Calculated properties

In₂SbTe₆Y in Pm, at the lattice parameters of BiIn₂SbTe₆ | hybrid DFT (HSE06) | theoretical smallest direct gap: 1.017 eV